First-principles data

r²SCAN-D4//ωB97X-D3(BJ) gives the gas-phase dissociation Hf(NMe2)2(OEt) → Hf(NMe2)2 + OEt (remark: not checked against measurements; a structure keeps a stray imaginary mode) a bond dissociation energy at 0 K of 5.12 eV.
ωB97M-V//ωB97X-D3(BJ) predicts that the gas-phase dissociation AlMe2(OSiH3) → AlMe(OSiH3) + CH3 (remark: not checked against measurements) has a bond dissociation energy at 0 K of 3.62 eV.
B2GP-PLYP-D3(BJ)//ωB97X-D3(BJ) gives Cu–NH3 bond cleavage in gas-phase Cu(NH3) (remark: not checked against measurements) a bond dissociation energy at 0 K of 0.52 eV.
PBE0-D3(BJ)//ωB97X-D3(BJ) gives the dissociation of gaseous Bi(NH2)2 into Bi(NH2) and NH2 (remark: not checked against measurements) a bond dissociation energy at 0 K of 1.93 eV.